First-principles data

When the 119Sn nuclear gamma resonance (NGR) spectrum of Ca2Ir3PtSn4 [P-4m2] is calculated with r²SCAN, the mean isomer shift against CaSnO3 or SnO2 is 1.55 mm/s.
We ran r²SCAN on the 119Sn nuclear gamma resonance (NGR) spectrum of HfZr2Sn4Sb2 [C2] and found that its mean isomer shift against CaSnO3 or SnO2 is 2.06 mm/s.
We ran r²SCAN on the 119Sn nuclear gamma resonance (NGR) spectrum of Sr2Zn3GaSn4 [P-4m2] and found that its mean isomer shift against CaSnO3 or SnO2 is 2.04 mm/s.
We ran r²SCAN on the 119Sn Mössbauer spectrum of In15GaSn4 [P4/mmm] and found that its mean isomer shift against CaSnO3 or SnO2 is 2.83 mm/s.
We ran r²SCAN on the 119Sn nuclear gamma resonance (NGR) spectrum of Hf7Co2Sn2 [Imm2] and found that its mean isomer shift against CaSnO3 or SnO2 is 1.86 mm/s.
We ran r²SCAN on the 119Sn Mössbauer spectrum of La2Pd4Sn3Ge [P-4m2] and found that its mean isomer shift against CaSnO3 or SnO2 is 1.75 mm/s.
When the 119Sn Mössbauer spectrum of Ba3RhSn3 [C2/m] is calculated with r²SCAN, the mean isomer shift against CaSnO3 or SnO2 is 2.01 mm/s.
We ran r²SCAN on the 119Sn nuclear gamma resonance (NGR) spectrum of Co2Sn13 [P-1] and found that its mean isomer shift against CaSnO3 or SnO2 is 2.40 mm/s.
We ran r²SCAN on the 119Sn nuclear gamma resonance (NGR) spectrum of Ba2GaSn4 [P21/m] and found that its mean isomer shift against CaSnO3 or SnO2 is 2.23 mm/s.
When the 119Sn Mössbauer spectrum of Ca2Au3Sn5 [Cmc21] is calculated with r²SCAN, the mean isomer shift against CaSnO3 or SnO2 is 2.40 mm/s.
We ran r²SCAN on the 119Sn nuclear gamma resonance (NGR) spectrum of HfZrPd2Sn2 [Pm] and found that its mean isomer shift against CaSnO3 or SnO2 is 1.52 mm/s.
When the 119Sn nuclear gamma resonance (NGR) spectrum of Sn5As4P [I4/mmm] is calculated with r²SCAN, the mean isomer shift against CaSnO3 or SnO2 is 2.52 mm/s.
When the 119Sn Mössbauer spectrum of La2NiPt4Sn3 [P-4m2] is calculated with r²SCAN, the mean isomer shift against CaSnO3 or SnO2 is 1.58 mm/s.
We ran r²SCAN+rVV10 on the 119Sn nuclear gamma resonance (NGR) spectrum of Sn3SeS3 [Cmcm] and found that its mean isomer shift against CaSnO3 or SnO2 is 2.99 mm/s.
We ran r²SCAN on the 119Sn nuclear gamma resonance (NGR) spectrum of Pd12Sn3Ge [P4/mmm] and found that its mean isomer shift against CaSnO3 or SnO2 is 1.71 mm/s.
When the 119Sn Mössbauer spectrum of Cu2Sn3Cl8 [C2/m] is calculated with r²SCAN+rVV10, the mean isomer shift against CaSnO3 or SnO2 is 4.37 mm/s.
We ran r²SCAN on the 119Sn nuclear gamma resonance (NGR) spectrum of LaYAg2Sn2 [P3m1] and found that its mean isomer shift against CaSnO3 or SnO2 is 1.76 mm/s.
We ran r²SCAN on the 119Sn nuclear gamma resonance (NGR) spectrum of Y3Ir2Sn3 [Cmcm] and found that its mean isomer shift against CaSnO3 or SnO2 is 1.66 mm/s.
We ran r²SCAN on the 119Sn nuclear gamma resonance (NGR) spectrum of ScTi6Sn4 [R-3m] and found that its mean isomer shift against CaSnO3 or SnO2 is 1.70 mm/s.
We ran r²SCAN on the 119Sn nuclear gamma resonance (NGR) spectrum of Sr2RhZn3Sn4 [P-4m2] and found that its mean isomer shift against CaSnO3 or SnO2 is 2.00 mm/s.
When the 119Sn Mössbauer spectrum of Sr3Pd2Sn7 [Cmmm] is calculated with r²SCAN, the mean isomer shift against CaSnO3 or SnO2 is 2.24 mm/s.
We ran r²SCAN on the 119Sn nuclear gamma resonance (NGR) spectrum of Ba2Au3GaSn4 [P-4m2] and found that its mean isomer shift against CaSnO3 or SnO2 is 2.10 mm/s.
When the 119Sn nuclear gamma resonance (NGR) spectrum of Sc2Zn3Sn3 [Pmmm] is calculated with r²SCAN, the mean isomer shift against CaSnO3 or SnO2 is 2.07 mm/s.
We ran r²SCAN+rVV10 on the 119Sn Mössbauer spectrum of MnSn2Te3 [Pnma] and found that its mean isomer shift against CaSnO3 or SnO2 is 3.46 mm/s.
We ran r²SCAN on the 119Sn nuclear gamma resonance (NGR) spectrum of RhAu2Sn4 [C2/m] and found that its mean isomer shift against CaSnO3 or SnO2 is 2.17 mm/s.
We ran r²SCAN+rVV10 on the 119Sn nuclear gamma resonance (NGR) spectrum of CsSn5Cl11 [C2/m] and found that its mean isomer shift against CaSnO3 or SnO2 is 4.12 mm/s.
We ran r²SCAN on the 119Sn Mössbauer spectrum of LaY2PdPt2Sn3 [Amm2] and found that its mean isomer shift against CaSnO3 or SnO2 is 1.76 mm/s.
We ran r²SCAN on the 119Sn Mössbauer spectrum of SrNi2Sn2 [P4/nmm] and found that its mean isomer shift against CaSnO3 or SnO2 is 1.79 mm/s.
When the 119Sn Mössbauer spectrum of Sr9Sn3N2 [P-3m1] is calculated with r²SCAN, the mean isomer shift against CaSnO3 or SnO2 is 1.83 mm/s.
We ran r²SCAN+rVV10 on the 119Sn Mössbauer spectrum of In4Sn3Bi2 [C2/m] and found that its mean isomer shift against CaSnO3 or SnO2 is 2.59 mm/s.
When the 119Sn nuclear gamma resonance (NGR) spectrum of Y7Rh6Sn23 [P-3m1] is calculated with r²SCAN, the mean isomer shift against CaSnO3 or SnO2 is 2.11 mm/s.
When the 119Sn Mössbauer spectrum of MgHgSn2P4 [I-4] is calculated with r²SCAN+rVV10, the mean isomer shift against CaSnO3 or SnO2 is 1.61 mm/s.